bare Mo(110), reaction Ru(EtCp)2 → C14H17Ru* + H* (by C-H scission; Ru(EtCp)2 = bis(ethylcyclopentadienyl)ruthenium) at a full inhibitor layer of trimethoxy(propyl)silane (bound by Si(nPr)(OMe)3 → SiC5H13O2* + CH2O* + ½ H2; 2.0 per nm²), less one molecule per cell,, 1.54 nm² cell, gas at 10 Pa
functional: transition-state theory on optB88-vdW//r²SCAN+rVV10
remark: not checked against measurements; with estimated vibrations
Arrhenius activation energy Ea with the adsorbed state as initial state, T = 250 °C: 0.09 eV
lg(k/s⁻¹) for the reaction starting from the adsorbed state, 250 °C: 12.2
log10(k_rev/s⁻¹) at 250 °C: 2.2
log10 of the reactive sticking probability at 250 °C: 0.0

amorphous WO3 with 4.1 OH per nm² (a model of tungsten's native oxide), carrying the product of Mo(CO)6 → Mo(CO)5* + CO, reaction Mo(CO)5* + H2 → Mo(CO)5(H2) (which leaves the surface), 1.46 nm² cell, gas at 10 Pa
functional: transition-state theory on HSE06-D3(BJ)//r²SCAN+rVV10
remark: not checked against measurements; one patch of a glass that a learned potential made; the precursor's own reaction is doubtful
Arrhenius activation energy Ea with the adsorbed state as initial state, T = 250 °C: 0.53 eV
lg(k/s⁻¹) for the reaction starting from the adsorbed state, 250 °C: 6.5
log10(k_rev/s⁻¹) at 250 °C: 9.4
250 °C desorption rate constant of the gaseous product, as log10(k/s⁻¹): 11.9
log10 of the reactive sticking probability at 250 °C: -5.9

clean (110) facet of W, reaction C6H6 → C6H5* + H* (by C-H scission), 1.13 nm² supercell, gas pressure 10 Pa
functional: transition-state theory on rev-vdW-DF2//r²SCAN+rVV10
remark: this method missed its lab check on sticking probabilities
Arrhenius activation energy Ea with the adsorbed state as initial state, T = 250 °C: 0.72 eV
lg(k/s⁻¹) for the reaction starting from the adsorbed state, 250 °C: 6.6
log10(k_rev/s⁻¹) at 250 °C: 4.7
log10 of the reactive sticking probability at 250 °C: 0.0

dimerized Si(100)-(2×1) slab bearing one NH2 per dimer along one side of the row and one H per dimer along the other, reaction NH2* + BuSH → SBu* + NH3 (BuSH = butanethiol), 1.18 nm² supercell, gas pressure 10 Pa
functional: transition-state theory on HSE06-D3(BJ)//r²SCAN+rVV10
remark: r2SCAN+rVV10 missed its lab check on sticking probabilities
Arrhenius activation energy Ea with the adsorbed state as initial state, T = 250 °C: 0.52 eV
lg(k/s⁻¹) for the reaction starting from the adsorbed state, 250 °C: 5.1
log10(k_rev/s⁻¹) at 250 °C: 4.1
log10 of the reactive sticking probability at 250 °C: -6.5

amorphous HfO2 film surface with an areal OH density of 6.7/nm², reaction HfCl4 → HfCl3* + Cl* at a full inhibitor layer of (dimethylamino)trimethylsilane (bound by SiMe3(NMe2) + H* → SiC3H9* + C2H7N; 2.5 per nm²), less one molecule per cell,, 1.19 nm² supercell, gas pressure 10 Pa
functional: transition-state theory on ωB97M-V//r²SCAN+rVV10
remark: not checked against measurements; an unconfirmed saddle; one patch of a glass that a learned potential made; with estimated vibrations
Arrhenius activation energy Ea with the adsorbed state as initial state, T = 250 °C: 1.04 eV
lg(k/s⁻¹) for the reaction starting from the adsorbed state, 250 °C: 2.7
log10 of the site-normalised forward rate (s⁻¹) at 250 °C, reverse step neglected: 2.7

SiOCH, modeled as methylated amorphous SiO2 with 2.8 Si-CH3 and 1.4 OH per nm², reaction O-H* + SiCl4 → O-SiCl3* + HCl, 1.45 nm² supercell, gas pressure 10 Pa
functional: transition-state theory on optB88-vdW//r²SCAN+rVV10
remark: r2SCAN+rVV10 missed its lab check on sticking probabilities; one patch of a glass that a learned potential made; the slab may have a lower form
Arrhenius activation energy Ea with the adsorbed state as initial state, T = 250 °C: 0.99 eV
lg(k/s⁻¹) for the reaction starting from the adsorbed state, 250 °C: 1.8
log10(k_rev/s⁻¹) at 250 °C: -2.5
log10 of the reactive sticking probability at 250 °C: -9.0

clean (0001) facet of Ru, reaction Ru(chd)(CO)3 → Ru(chd)(CO)2* + CO* (Ru(chd)(CO)3 = tricarbonyl(1,3-cyclohexadiene)ruthenium) at a full inhibitor layer of butanal (bound by butanal → C4H7O* + ½ H2; 3.8 per nm²), 1.57 nm² supercell, gas pressure 10 Pa
functional: transition-state theory on optB88-vdW//r²SCAN+rVV10
remark: not checked against measurements; an unconfirmed saddle; with estimated vibrations
Arrhenius activation energy Ea with the adsorbed state as initial state, T = 250 °C: 1.18 eV
lg(k/s⁻¹) for the reaction starting from the adsorbed state, 250 °C: -1.1
log10 of the reactive sticking probability at 250 °C: -12.0

Cu2O(100) surface bearing 5.6 bridging OH groups per nm², representing the native oxide of copper, reaction [C4H9O3P]H* + MoCl5 → [C4H9O3P]MoCl4* + HCl at a full inhibitor layer of butylphosphonic acid (bound by BuPO3H2 + OH* → PC4H10O3* + H2O; 5.6 per nm²), 1.43 nm² supercell, gas pressure 10 Pa
functional: transition-state theory on rev-vdW-DF2//r²SCAN+rVV10
remark: not checked against measurements; from a constrained structure, not a true saddle; the adsorbed precursor is ionized, so this holds only at about one per cell; with estimated vibrations
Arrhenius activation energy Ea with the adsorbed state as initial state, T = 400 °C: 5.06 eV
lg(k/s⁻¹) for the reaction starting from the adsorbed state, 400 °C: -24.7

bare Pt(111), reaction HfCl4 → HfCl3* + Cl* at a full inhibitor layer of ethanol (bound by EtOH → C2H5O* + ½ H2; 4.2 per nm²), less one molecule per cell,, 1.67 nm² cell, gas at 10 Pa
functional: transition-state theory on optB88-vdW//r²SCAN+rVV10
remark: not checked against measurements; a lower path may exist; from a constrained structure, not a true saddle; the inhibitors move aside, over an unknown barrier; with estimated vibrations
Arrhenius activation energy Ea with the adsorbed state as initial state, T = 250 °C: 0.84 eV
lg(k/s⁻¹) for the reaction starting from the adsorbed state, 250 °C: 5.0
log10(k_rev/s⁻¹) at 250 °C: 11.8
log10 of the site-normalised forward rate (s⁻¹) at 250 °C, reverse step neglected: 4.1

amorphous Al2O3 film surface with an areal OH density of 7.2/nm², reaction O-H* + Si3H8 → O-SiH(SiH3)2* + H2, 1.11 nm² supercell, gas pressure 10 Pa
functional: transition-state theory on HSE06-D3(BJ)//r²SCAN+rVV10
remark: r2SCAN+rVV10 missed its lab check on sticking probabilities; a higher saddle may lie on the way; includes a surface proton's move; one patch of a glass that a learned potential made; other bonds change too; the slab has a lower form
Arrhenius activation energy Ea with the adsorbed state as initial state, T = 250 °C: 0.86 eV
lg(k/s⁻¹) for the reaction starting from the adsorbed state, 250 °C: 3.1

clean TiN(100) surface, reaction Ru(dmbd)(CO)3 → Ru(dmbd)(CO)2* + CO* (Ru(dmbd)(CO)3 = tricarbonyl(2,3-dimethylbutadiene)ruthenium) at a full inhibitor layer of 3-hexyne (bound by hexyne → C6H9* + ½ H2; 2.8 per nm²), 1.78 nm² supercell, gas pressure 10 Pa
functional: transition-state theory on optB88-vdW//r²SCAN+rVV10
remark: not checked against measurements; an unconfirmed saddle; its electronic state is in doubt; with estimated vibrations
Arrhenius activation energy Ea with the adsorbed state as initial state, T = 250 °C: 2.29 eV
lg(k/s⁻¹) for the reaction starting from the adsorbed state, 250 °C: -8.9
log10(k_rev/s⁻¹) at 250 °C: 4.2
log10 of the site-normalised forward rate (s⁻¹) at 250 °C, reverse step neglected: -17.3

NH2/NH-terminated amorphous Si3N4 (4.3 NH2/nm², 4.3 NH/nm²), reaction N-H* + Mo(NMe2)4 → N-Mo(NMe2)3* + HNMe2 (Mo(NMe2)4 = tetrakis(dimethylamido)molybdenum), 1.16 nm² supercell, gas pressure 10 Pa
functional: transition-state theory on rev-vdW-DF2//r²SCAN+rVV10
remark: this method missed its lab check on sticking probabilities; its edge-sharing tetrahedra may be unusually reactive; one patch of a glass that a learned potential made; the adsorbed and transition states count from slightly different forms of the surface; the slab has a lower form
Arrhenius activation energy Ea with the adsorbed state as initial state, T = 250 °C: 0.65 eV
lg(k/s⁻¹) for the reaction starting from the adsorbed state, 250 °C: 5.6